Simulation summary

EuTiTaO6 (Cm) by DFT-PBEsol => PBEsol energy gap between non-f states at the valency found in the Hubbard-I limit 3.5 eV
Ho2S3 (R-3c) by DFT-PBEsol => PBEsol energy gap between non-f states at the valency found in the Hubbard-I limit 2.3 eV
SmZnSi (P63/mmc) by DFT-PBEsol => PBEsol energy gap between non-f states at the valency found in the Hubbard-I limit 0.0 eV
Pu₂O₃ (plutonium oxide) (No. 164) by DFT-PBEsol => PBEsol energy gap between non-f states at the valency found in the Hubbard-I limit 3.4 eV
Eu₂BiO₄Cl (No. 99) by DFT-PBEsol => PBEsol energy gap between non-f states at the valency found in the Hubbard-I limit 1.2 eV